Calculations on HfCl4 adsorbed on a full inhibitor layer of (dimethylamino)trimethylsilane (bound by SiMe3(NMe2) → SiC5H14N* + ½ H2; 1.9 per nm²) on bare Ir(111) (1.59 nm² cell) with r²SCAN+rVV10 (remark: the inhibitors move aside, over an unknown barrier) yield a shortest distance from the molecule's Cl to the surface's Ir of 2.45 Å, a shortest distance from the molecule's Hf to the surface's Ir of 2.69 Å, a precursor Hf height above the top non-hydrogen atom of the undisturbed layer of -2.6 Å and a net Bader charge on the adsorbed molecule of -0.22 e.